[HSE06] N3≡Si• + SH near the polar-face Si3N4/GaN interface, 5.1 Å deep in a-Si3N4 on N-face GaN (000-1), interface 2 (remark: one site in one model; a metastable level; a lower structure may be missing; the passivant also bonds to other atoms; its rebonding leaves an atom further out short of a bond; the defect moves or rebonds away from this site; the carrier is trapped on other atoms nearby; its depth differs with its charge; this method missed its lab check): (+2/+1) charge transition level above the VBM of GaN = 2.63 eV